Calculated properties

Formula	Space group	Method	Free-carrier plasma frequency [eV]	Root-mean-square Fermi velocity [×10⁵ m/s]	Resistivity–mean free path product (ρλ) [×10⁻¹⁶ Ω m²]	Lowest plasma frequency ωp [eV]	Highest plasma frequency ωp in any direction [eV]	Resistivity–mean free path product along the best axis [×10⁻¹⁶ Ω m²]
Li3Ce3MnSe8	R-3m	DFT-r2SCAN	0.60	0.49	101	0.54	0.71	79.8
MgPt5Si	P4/mmm	DFT-r2SCAN	5.32	5.31	10.3	5.22	5.37	10.1
NiPd7Pt4	P-3m1	DFT-r2SCAN	6.10	3.96	6.69	3.93	6.94	5.14
Ca2Al3Ge	R-3m	DFT-r2SCAN	4.87	6.85	15.2	4.65	4.97	14.8
La4GaGe2	I-42d	DFT-r2SCAN	1.67	1.75	34.5	1.62	1.70	32.9
Li2V18O39	C2/m	r²SCAN+U	0.92	1.99	146	0.07	1.59	49.4
YMgSb	I4/mmm	r²SCAN+rVV10	3.73	6.15	23.3	1.78	4.39	16.9
SrGa2Al2	I4/mmm	DFT-r2SCAN	4.92	9.09	20.2	2.94	5.65	16.1